First-principles data

Formula	Case	Method	Remark	Initial-state O 1s binding-energy shift (relative to its element's mean in the defect-free film) [eV]	Initial-state O 1s binding-energy shift (relative to the same atom without the defect) [eV]
amorphous GaZnO_x (Ga/Zn = 1/1)	O atom (bonded to 1 Ga and 2 Zn; 2.42 Å from the defect) at an O vacancy (charge +2; the missing O was bonded to 2 Ga and 1 Zn; nearest metals Zn at 1.8 Å, Ga at 2.0 Å, Ga at 2.4 Å, Ga at 3.0 Å and Zn at 3.2 Å)	r2SCAN meta-GGA	not checked against measurements; a learned potential made the glass; without the cell's charged background, about 0.2 eV higher per unit of positive charge; with the core hole its sign may differ	0.01	0.41
amorphous InGaO_x (In/Ga = 1/5)	O atom (bonded to 3 Ga; 3.15 Å from the defect) at interstitial H (charge -1; as a hydroxyl; nearest metals Ga at 2.3 Å, Ga at 2.8 Å, Ga at 2.8 Å, Ga at 2.8 Å and Ga at 3.2 Å)	r2SCAN meta-GGA	not checked against measurements; a learned potential made the glass; the structure isn't a minimum in HSE06; metals trap two of the electrons, and in HSE06 such forms are almost never as stable as charge +1; without the cell's charged background, about 0.2 eV higher per unit of positive charge; with the core hole its sign may differ	-0.31	-0.18
amorphous InGaZnO_x (In/Ga/Zn molar ratio 3/1/1)	O atom (neighbours In at 2.04 Å (which has 5 O), In at 2.08 Å (6 O), In at 2.10 Å (4 O); 2.67 Å from the defect) at an O vacancy holding one H (charge -1; as H on metal; the missing O was bonded to 2 In and 2 Zn; nearest metals Zn at 1.7 Å, In at 1.9 Å, Zn at 2.2 Å, In at 2.4 Å and Zn at 3.3 Å)	r2SCAN meta-GGA	not checked against measurements; a learned potential made the glass; it may ionize in a larger cell; metals trap two of the electrons, and in HSE06 such forms are almost never as stable as charge +1; without the cell's charged background, about 0.2 eV higher per unit of positive charge; with the core hole its sign may differ	-0.54	-0.36
amorphous InGaO_x (In/Ga = 1/1)	O atom (bonded to 1 In and 2 Ga; 2.78 Å from the defect) at an O vacancy holding one H (charge +1; as H on metal; the missing O was bonded to 3 In and 1 Ga; nearest metals Ga at 1.9 Å, In at 2.3 Å, In at 2.6 Å, In at 2.7 Å and Ga at 3.6 Å)	r2SCAN meta-GGA	not checked against measurements; a learned potential made the glass; without the cell's charged background, about 0.2 eV higher per unit of positive charge; with the core hole its sign may differ	0.71	0.05
amorphous InGaZnO_x (In/Ga/Zn molar ratio 3/2/1)	O atom (bonded to 1 In, 1 Ga and 1 Zn; 3.67 Å from the defect) at an O vacancy holding one H (charge +1; as H on metal; the missing O was bonded to 1 In, 1 Ga and 1 Zn; nearest metals Ga at 1.8 Å, Zn at 1.9 Å, In at 2.3 Å, Ga at 3.2 Å and Ga at 3.5 Å)	r2SCAN meta-GGA	not checked against measurements; a learned potential made the glass; without the cell's charged background, about 0.2 eV higher per unit of positive charge; with the core hole its sign may differ	0.34	-0.06
amorphous In-Ga-Zn oxide (In:Ga:Zn = 5:1:6)	O atom (bonded to 4 Zn; 3.21 Å from the defect) at an O vacancy holding one H (charge +1; as H on metal; the missing O was bonded to 2 In and 2 Zn; nearest metals Zn at 1.7 Å, In at 2.0 Å, In at 2.6 Å, Zn at 2.8 Å and Zn at 3.0 Å)	r2SCAN meta-GGA	not checked against measurements; a learned potential made the glass; without the cell's charged background, about 0.2 eV higher per unit of positive charge; with the core hole its sign may differ	0.07	0.12
amorphous In-Ga oxide (In:Ga = 1:2)	O atom (bonded to 3 Ga; 3.05 Å from the defect) at an O vacancy (charge 0; the missing O was bonded to 1 In and 2 Ga; nearest metals Ga at 1.2 Å, In at 2.2 Å, Ga at 2.6 Å, Ga at 2.8 Å and Ga at 3.5 Å)	r2SCAN meta-GGA	not checked against measurements; a learned potential made the glass; with the core hole its sign may differ	0.77	0.43
amorphous In-Ga-Zn oxide (In:Ga:Zn = 1:3:2)	O atom (bonded to 1 In, 2 Ga and 1 Zn; 3.26 Å from the defect) at an O vacancy holding one H (charge +1; as H on metal; the missing O was bonded to 2 In, 1 Ga and 1 Zn; nearest metals In at 2.0 Å, Zn at 2.1 Å, In at 2.4 Å, Ga at 3.0 Å and Ga at 3.3 Å)	r2SCAN meta-GGA	not checked against measurements; a learned potential made the glass; without the cell's charged background, about 0.2 eV higher per unit of positive charge; with the core hole its sign may differ	0.32	0.35